Simulation summary

HSE06 gives HfZr$_2$Ga$_2$ [P4/mbm] (remark: doubtful: it includes the strain energy of another functional's geometry) a formation energy of -0.59 eV per atom.

optB88-vdW+U predicts that a substitutional manganese impurity at the tin site (MnSn) (site 2 of 2) in tin(IV) sulfide (SnS$_2$) [R$\bar{3}$m] (substituted fraction x = 1/12) has a net μ$_{spin}$ per cell of 3 μB and a maximum atom-resolved spin moment of 3.755 μB.

GAM gives a two-dimensional crystal of SbSeCl [P6$_3$mc] (3-layer stack) (remark: doubtful) a workfunction of 6.57 eV.

r²SCAN gives a neutral aluminum self-interstitial ($\mathrm{Al_{i}}$) in FeAlF$_6$ [P$\bar{3}$1c] (48-atom supercell, elemental reference states) (remark: doubtful) a defect formation energy of -4.10 eV.